optB88-vdW//rev-vdW-DF2 run on HBr/t-MoSi2(112) (Si-terminated) (remark: the same calculation in rev-vdW-DF2 missed its lab check) finished: adsorption energy ΔE_ads (exothermic negative) = -0.34 eV
r2SCAN+rVV10 run on Ni lattice-matched in-plane to an Au(111) substrate (remark: this method missed its lab check on wetting; the program warned about an electronic state) finished: per-atom energy of deposited monolayer 1 relative to the unstrained bulk metal (negative if the film wets the substrate) = 1.01 eV, formation energy per atom of monolayer 2 relative to the unstrained bulk metal = 0.32 eV, change in surface energy on adding the first monolayer, relative to the bulk metal = 2.22 J m⁻², energy released per atom on forming the first monolayer from free gas-phase atoms (positive if exothermic) = 3.84 eV, subsurface burial energy of the first monolayer, per atom (negative if burial is favored) = -0.64 eV
RPBE//r2SCAN+rVV10 run on otherwise bare Si(001)-(2×1), reaction Cl* + H* → HCl(g) (recombinative desorption) at neighbouring atoms of two dimers in one row (Si-Cl and Si-H), 2.36 nm² cell (remark: not checked against measurements) finished: reaction energy to the separated products = 2.03 eV
harmonic transition-state theory on rev-vdW-DF2 run on the reaction SiI3OC(CH3)(CHC(CH3)(O))* → acac* + SiI3* on Ni/Si-terminated NiSi(111), acac: acetylacetonate (remark: this method missed its lab check on barriers; only an estimate, as no saddle converged) finished: log10 of the site-normalized backward rate constant in s⁻¹ at unit coverages, 300 °C = -2.0, log10 of the reactive uptake coefficient per gas-surface collision at T = 300 °C = 0.0
PBEsol on HSE06 geometries run on GaN, Zn_Ga, charge 0, spin 1/2, about Cs symmetry, nucleus: Ga with 4 N at 1.92 to 1.96 Å, 3.28 Å from the atom with the most spin finished: ⁶⁹Ga quadrupolar coupling constant CQ = -7.63 MHz, site spin magnetisation (Voronoi-cell integration) = 0.001 electrons
B2GP-PLYP-D3(BJ)//ωB97X-D3(BJ) run on cleavage of the Os(OH)–OH bond in gas-phase Os(OH)2 (remark: not checked against measurements; a ground state's spin is unsure) finished: BDE(0 K) = 4.31 eV
r2SCAN-D4//PBE0-D3(BJ) run on gas-phase reaction NbF → Nb + F (remark: not checked against measurements; spin-orbit coupling is treated only roughly) finished: bond dissociation enthalpy at 298 K = 561.2 kJ/mol
r2SCAN on PBEsol geometries run on RuAl in Pm-3m, H atoms randomly occupying interstitial sites, 6.1 per 100 lattice sites finished: g(EF), electronic density of states per atom at the Fermi level = 0.69 states/(eV atom)
ωB97X-D3(BJ) run on TS for the abstraction BBr3 + SiCl3 → BBr2 + SiBrCl3 in the gas phase, doublet path finished: d(B–Br) of the breaking bond = 2.51 Å, order of the breaking boron-bromine bond from Mayer analysis = 0.35, r(Si–Br) for the bond being formed = 2.25 Å, Mayer bond order of the forming Si-Br bond = 1.03
HSE06 on r2SCAN geometries run on low-density a-InGaZnO4 model with ρ = 5.24 g·cm⁻³, O atom (bonded to 3 In and 1 Ga at 1.89 to 2.29 Å), defect-free, quenched sample 6 (remark: such values missed their lab check; a learned potential made the glass) finished: ¹⁷O quadrupolar coupling constant C_Q = 2.37 MHz
ωB97M-V/C-PCM//B3LYP-D4 run on Si-O bond breaking in silicon oxynitride (modeled by the cluster Si(NH2)2(OH)-OSiH3) by H2O with assistance from H3PO4 in aqueous solution, 3 further explicit waters, etchant at 1 mol/L, associative path (remark: this method missed its lab check; probably overstates the barrier, as another protonated group would leave first) finished: Gibbs free energy of activation ΔG‡ at 25 °C for the greatest climb from the reactants or any previously reached minimum = 55.4 kJ/mol, log10 of the Eyring rate constant per bond (s⁻¹) at 25 °C and 1 M etchant = 3.1
r2SCAN+rVV10 run on polar o-Hf0.25Zr0.75O2 with 12.5% of the cations replaced by Y and 3.12% of the O sites left vacant as compensation, stress-free, one quasi-random Zr21Hf7Y4O62 cell (remark: a more distorted form of the stress-free polar phase is lower) finished: volume/cation = 34.39 Å^3, mean displacement of the anions along the polar axis from the cubic fluorite positions = 0.232 Å
ωB97M-V//ωB97X-D3(BJ) run on gaseous In(MeCp)Me2, name: dimethyl(methylcyclopentadienyl)indium (remark: not checked against measurements) finished: IE_v = 7.72 eV, adiabatic ionization energy = 7.12 eV, AEA (anion rearranges) = 0.52 eV, vertical detachment energy (VDE) of the structurally rearranged anion = 1.48 eV
r2SCAN run on Ca-Si co-doped wurtzite GaN with 16.7% Ca and 16.7% Si on the cation sites, stress-free, one quasi-random Ga32Ca8Si8N48 cell, lowest unconstrained path found for polarization reversal in 48 formula units (remark: not checked against measurements) finished: ferroelectric switching barrier = 83.9 meV per formula unit
transition-state theory on HSE06-D3(BJ)//r2SCAN+rVV10 run on m-ZrO2(-111) hydroxylated with 4.5 bridging OH nm⁻², (cyclopentadienyl)trimethoxohafnium adsorbed, 1.33 nm² cell, gas at 10 Pa (remark: not checked against measurements; includes a rearrangement of the surface) finished: lg θeq for molecular adsorption at 250 °C, with no reactions considered = 0.0
r2SCAN+rVV10 run on SiH(NMe2)3 adsorbed on hydroxylated anatase TiO2(001), with 4.7 terminal OH per nm², coverage 0.78 per nm², intact (remark: the real surface's reconstruction is left out; at best metastable, as a reacted form is lower in r2SCAN+rVV10) finished: shortest N-Ti bond length between adsorbate and surface = 2.47 Å, O-H(surf)···N hydrogen bond length (shortest, H···N) = 1.80 Å, largest Si-N bond length change upon adsorption = 0.089 Å, largest C-N bond length change upon adsorption = 0.041 Å, largest Si-H bond length change upon adsorption = -0.021 Å
r2SCAN+rVV10 run on polar orthorhombic (Pca21) ZrO2 with Y on 3.12% of the cation sites and F on 1.56% of the anion sites, stress-free, one quasi-random Zr31YO63F cell finished: density = 6.004 g/cc, effective polar phonon frequency = 305 cm^-1
RPA+rSE@PBEsol//r2SCAN+rVV10 run on SiMe3(NMe2) adsorbed on hydroxylated monoclinic HfO2(-111), with 2.3 terminal OH, 2.3 bridging OH and 2.3 H2O per nm², coverage 0.76 per nm², intact (remark: not checked against measurements) finished: adsorbate binding energy Eb (more negative = stronger binding) = -0.77 eV
r2SCAN+rVV10 on rescaled r2SCAN geometries run on Mo3Si in Pm-3n, F trapped at a vacancy of Si, F next to 5 Mo (remark: not checked against measurements) finished: binding energy of interstitial fluorine to the vacancy excluding ZPE (positive for attraction) = 3.24 eV, Eb(F–vacancy) for interstitial F (positive = bound, incl. r²SCAN ZPE) = 3.26 eV
LAK on r2SCAN geometries run on amorphous In-Ga-Zn oxide (In:Ga:Zn = 10:1:1), In atom (bonded to 5 O; 2.98 Å from the defect) at interstitial H (charge -1; as a hydroxyl; nearest metals In at 2.6 Å, In at 2.6 Å, In at 2.8 Å, In at 2.9 Å and In at 3.0 Å) (remark: such values missed their lab check, which had only other elements; a learned potential made the glass; it may ionize in a larger cell; metals trap two of the electrons, and in HSE06 such forms are almost never as stable as charge +1; includes a lasting rearrangement of the glass) finished: ¹¹⁵In NQCC (C_Q) = 228 MHz
ωB97X-D3(BJ) run on gaseous YCl3(OH2), name: aquatrichloroyttrium finished: max. bond angle Cl-Y-O = 110 degrees
ωB97M-V//ωB97X-D3(BJ) run on the gas-phase dissociation MoOClBr⁺ → MoOCl + Br⁺ (remark: not checked against measurements) finished: dissociation energy (T = 0 K) = 6.19 eV
scalar-relativistic LDA run on Ne + Co system (two neutral atoms in free space), lowest electronic state found, head-on collision, by centre-of-mass energy (remark: not checked against measurements) finished: r_min at 1000 eV = 0.4052 Å, r_min at 3000 eV = 0.261 Å
detailed balance with unit sticking on rev-vdW-DF2 run on cyclo[C(CHCH3)CHCHCHCH] adsorbed on Ir(111) (remark: this method missed its lab check on binding energies) finished: log10 of the thermal desorption rate constant k_des in s⁻¹ at 200 °C = -19.0, log10 of the thermal desorption rate constant k_des in s⁻¹ at 300 °C = -12.3, log10 of the thermal desorption rate constant k_des in s⁻¹ at 400 °C = -7.5